formula	space group	theory	result
GeRbSbTe3	P21/m	r²SCAN+rVV10	number of electrons in occupied 4p states per Rb atom 6.0; centre of gravity of the occupied Rb 4p states with respect to the top of the valence band -11.72 eV; number of electrons in occupied 4s states per Ge atom 1.7; centre of gravity of the occupied Ge 4s states with respect to the top of the valence band -7.57 eV; number of electrons in occupied 4p states per Ge atom 2.3; number of electrons in occupied 5s states per Sb atom 2.0
CuNdS3Sr	Pnma	r2SCAN	compression modulus 56 GPa
La4Pd12Ga	Im-3m	r2SCAN	unscreened Drude plasma frequency ħω_p 3.17 eV; lowest bulk plasmon energy 10.45 eV; opaque-surface solar absorptance α_sol 50 %; light transmittance τ_v of a 10 nm layer 25 %; mean imaginary part of the interband dielectric function from 800 to 2500 nm 24
CoCu2Sc4Zn	R-3m	r2SCAN	CIE L* 71; CIELAB red-green coordinate a* 0.00; color parameter b* 5; CIELAB chroma C* 5